First-principles data

According to r2SCAN meta-GGA, Sn_In–V_Ga in InGaZnO4 (P2/m, No. 10) (an ordered alloy) (remark: the host may rearrange around Sn_In–v_Ga(+1); the host may rearrange around v_Ga(0); v_Ga can rearrange into a lower defect) has a complex binding energy (Sn_In^1+ + V_Ga^0 → (Sn_In-V_Ga)^1+, positive if bound) of 0.19 eV. According to PBE0, Ga_Zr–Ta_Zr in monoclinic ZrO2 has a complex binding energy (Ga_Zr^0 + Ta_Zr^1+ → (Ga_Zr-Ta_Zr)^1+, positive if bound) of 0.13 eV, a complex binding energy (Ga_Zr^1- + Ta_Zr^1+ → (Ga_Zr-Ta_Zr)^0, positive if bound) of 0.36 eV and a complex binding energy (Ga_Zr^1- + Ta_Zr^0 → (Ga_Zr-Ta_Zr)^1-, positive if bound) of 0.12 eV. According to HSE06 hybrid DFT, B_Ge–Li_i in diamond-cubic Ge (Fd-3m, No. 227) has a complex binding energy (p-type limit, E_F = E_v, positive if bound) of 0.31 eV, a complex binding energy (E_F = E_v + E_g/2, positive if bound) of 0.31 eV, a complex binding energy (n-type limit, E_F = E_c, positive if bound) of 0.31 eV and a complex binding energy (neutral pair from neutral constituents, positive if bound) of 1.06 eV. At the PBE0 level, Cl_O–Mg_Ga in β-Ga2O3 shows a complex binding energy (Cl_O^1+ + Mg_Ga^0 → (Cl_O-Mg_Ga)^1+, positive if bound) of 0.35 eV and a complex binding energy (Cl_O^1+ + Mg_Ga^1- → (Cl_O-Mg_Ga)^0, positive if bound) of 0.66 eV. According to r2SCAN meta-GGA, S_As–Sn_In in CuAu-type InGaAs2 (an ordered alloy) has a complex binding energy (S_As^1+ + Sn_In^1+ → (S_As-Sn_In)^2+, positive if bound) of -0.55 eV. According to HSE06 hybrid DFT, Ge_Al–Ti_Al in α-Al2O3 has a complex binding energy (p-type limit, E_F = E_v, positive if bound) of -0.37 eV, a complex binding energy (E_F = E_v + E_g/2, positive if bound) of 0.07 eV and a complex binding energy (neutral pair from neutral constituents, positive if bound) of 0.21 eV. According to r2SCAN meta-GGA, F_S–Nb_Mo in 2H-MoS2 has a complex binding energy (F_S^1+ + Nb_Mo^1- → (F_S-Nb_Mo)^0, positive if bound) of 0.80 eV and a complex binding energy (F_S^0 + Nb_Mo^1- → (F_S-Nb_Mo)^1-, positive if bound) of 0.33 eV. According to HSE06 hybrid DFT, P_C–P_C in 4H-SiC has a complex binding energy (p-type limit, E_F = E_v, positive if bound) of -0.47 eV, a complex binding energy (E_F = E_v + E_g/2, positive if bound) of -0.47 eV, a complex binding energy (n-type limit, E_F = E_c, positive if bound) of -0.47 eV and a complex binding energy (neutral pair from neutral constituents, positive if bound) of -0.47 eV. According to PBE0, N_O–V_O in hexagonal La2O3 (P-3m1, No. 164) (remark: the host may rearrange around N_O–v_O(+8); N_O–v_O(+8) may not be converged; N_O(+6) may not be converged; a level of N_O–v_O may be missing) has a complex binding energy (N_O^6+ + V_O^2+ → (N_O-V_O)^8+, positive if bound) of -0.63 eV. At the HSE06 hybrid DFT level, Ge on Y's site next to interstitial H in cubic Y2O3 (Ia-3) shows a complex binding energy (Ge_Y^1+ + H_i^1+ → (Ge_Y-H_i)^2+, positive if bound) of 0.31 eV, a complex binding energy (Ge_Y^1+ + H_i^1- → (Ge_Y-H_i)^0, positive if bound) of 0.84 eV and a complex binding energy (Ge_Y^1- + H_i^1- → (Ge_Y-H_i)^2-, positive if bound) of -0.13 eV. According to HSE06 hybrid DFT, B on Si's site next to interstitial Na in alpha-quartz SiO2 (P3221) (remark: the host may rearrange around B_Si–Na_i(-2); some electrons of B_Si–Na_i(-2) may be the host's own; the host may rearrange around Na_i(-1)) has a complex binding energy (B_Si^1- + Na_i^1- → (B_Si-Na_i)^2-, positive if bound) of 0.01 eV. At the r2SCAN meta-GGA level, V_Te–H_i in sphalerite ZnTe (remark: the host may rearrange around v_Te–H_i(-1); v_Te–H_i can rearrange into a lower defect; v_Te can rearrange into a lower defect) shows a complex binding energy (V_Te^0 + H_i^1- → (V_Te-H_i)^1-, positive if bound) of 1.49 eV.